{"formula": "amorphous InGaZnO4 (cooled at 270 K/ps)", "case": "O atom (of a hydroxyl; neighbours Zn at 1.98 Å (which has 4 O), Zn at 1.99 Å (5 O), In at 2.13 Å (5 O); H at 1.030 Å; 1.03 Å from the defect) at interstitial H (charge +1; as a hydroxyl; nearest metals Zn at 2.4 Å, Zn at 2.5 Å, Zn at 2.6 Å, Ga at 2.6 Å and In at 2.6 Å), 1 eV broadening, energy scale calibrated to ZnO's measured peak", "xc": "LAK with a full core hole on r2SCAN geometries", "remark": "not checked against measurements; a learned potential made the glass", "oxygen K-edge photoabsorption cross section at peak 1 of 2 [Mb]": 1.45, "σ_peak (O K-edge, 2nd of 2 peaks) [Mb]": 0.34}